Calculated properties

Compound	Space group	Theory	Volume [Å³ per atom]
Mn2AgHg	Fm-3m	r²SCAN	17
FeSbSe	#14	r²SCAN	18